Crystal; Symmetry; System; Method; Remark; Result
Cu2KSe4V; Ama2; Co replacing Cu (Co_Cu) (site 2 of 2), x_Co = 25%; PBE; -; "total magnetic moment per cell 2 μB; maximum local spin moment 1.657 μB"
Hf3ZrO8; Pmm2; neutral Hf vacancy (site 2 of 2), 24-atom cell; PBEsol; doubtful; total magnetic moment per cell 1.969 μB
willemite-II Si3N4; I-43d; V substituting for Si, 1 in 12; SCAN; -; "total magnetic moment per cell 1 μB; maximum local spin moment 0.990 μB"
Ge5Si6Sn; P3m1; neutral Si vacancy (VSi) (site 2 of 6), supercell size: 36 atoms; r2SCAN; doubtful; "total magnetic moment per cell 0.223 μB; maximum local spin moment 0.049 μB"
GeMg2O6Si; R3; neutral Ge vacancy (VGe), supercell size: 40 atoms; PBE; -; "total magnetic moment per cell 4 μB; maximum local spin moment 0.458 μB"
Na2SeO3; P321; neutral Na vacancy (site 1 of 3), 36-atom cell; vdW-DF-C09; -; "total magnetic moment per cell 1 μB; maximum local spin moment 0.053 μB"
NiO3Sb; R3; neutral Sb vacancy (VSb) (site 1 of 2), supercell size: 40 atoms; r²SCAN+rVV10; doubtful; "total magnetic moment per cell 0.098 μB; maximum local spin moment 1.633 μB"
C2PbSi; P3m1; neutral Si vacancy (VSi) (site 2 of 3), supercell size: 36 atoms; PBE; doubtful: the moment doesn't fit the electron count, so bands are partly filled on this k-mesh; "total magnetic moment per cell 0.682 μB; maximum local spin moment 0.100 μB"
copper chromium disulfide; R3m; Cl replacing S (ClS) (6-fold site), 1 of 14 replaced; LDA; doubtful: the moment doesn't fit the electron count, so bands are partly filled on this k-mesh; "total magnetic moment per cell 21.58 μB; maximum local spin moment 3.284 μB"
Cd2HgS3; P3m1; neutral Cd vacancy (VCd) (site 1 of 4), supercell size: 36 atoms; PBE+D3; doubtful; "total magnetic moment per cell 0.441 μB; maximum local spin moment 0.073 μB"
F3PY2; Cmmm; Si replacing P (SiP), 1 of 4 replaced; r2SCAN; -; "total magnetic moment per cell 1 μB; maximum local spin moment 0.228 μB"
Sb4Se3Te3; Pm; neutral Se antisite on the Sb site (SeSb) (next to 4 Se and 2 Te), supercell size: 40 atoms; vdW-DF-cx; doubtful; "total magnetic moment per cell 0.283 μB; maximum local spin moment 0.075 μB"